According to r2SCAN, monoclinic lithium bismuth bromide (LiBiBr4) [C2/m] has a shear modulus of 6 GPa and a Young's modulus of 14 GPa. According to r2SCAN, monoclinic intermetallic Rh2In5 [C2/m] has a shear modulus of 33 GPa and a Young's modulus of 90 GPa. According to r2SCAN, trigonal intermetallic V2Fe7 [P-3m1] has a shear modulus of 93 GPa and a Young's modulus of 236 GPa. According to r2SCAN+rVV10, wurtzite-derived ZnSiN2 has a shear modulus of 126 GPa and a Young's modulus of 318 GPa. According to r2SCAN, Mn3Pt5 [Cmmm] has a shear modulus of 90 GPa and a Young's modulus of 236 GPa. At the r2SCAN level, tetragonal niobium copper silicide (Nb2CuSi2) [P4/mbm] shows a shear modulus of 89 GPa and a Young's modulus of 231 GPa. At the r2SCAN level, tetragonal lithium copper oxide (LiCuO) [I4/mmm] shows a shear modulus of 36 GPa and a Young's modulus of 93 GPa. At the r2SCAN+rVV10 level, wurtz-stannite CdAg2SiS4 shows a shear modulus of 15 GPa and a Young's modulus of 42 GPa. At the r2SCAN level, triclinic strontium ruthenium fluoride (SrRuF6) [P-1] shows a shear modulus of 26 GPa and a Young's modulus of 66 GPa. At the r2SCAN+D4 level, SmTe3 [Cmcm] shows a shear modulus of 24 GPa and a Young's modulus of 60 GPa. At the r2SCAN level, Ba2Fe2Ge2N [C2/m] shows a shear modulus of 30 GPa and a Young's modulus of 75 GPa. According to r2SCAN, Ca3Ag2Sn [Cmcm] has a shear modulus of 20 GPa and a Young's modulus of 50 GPa. At the r2SCAN+rVV10 level, tetragonal calcium palladium fluoride (CaPdF4) [I4/mcm] shows a shear modulus of 35 GPa and a Young's modulus of 94 GPa. According to LDA, orthorhombic scandium germanide (ScGe3) [Cmcm] has a shear modulus of 64 GPa and a Young's modulus of 156 GPa. According to r2SCAN, trigonal intermetallic Ti3Tc2Al [P-3m1] has a shear modulus of 79 GPa and a Young's modulus of 206 GPa. At the r2SCAN+U level, Ca3Mg2Fe(CO3)6 [P-1] shows a shear modulus of 42 GPa and a Young's modulus of 111 GPa.